Calculated properties

orthorhombic ordered Al0.75Ga0.25P0.5As0.5 (Fmm2, #42) by PET-OMAD-S (machine-learned potential) => atomic volume 21.6 Å³/atom
monoclinic GePb3 (P2/m, #10) by LDA (remark: without LO-TO splitting) => highest optical phonon frequency at Γ 162 1/cm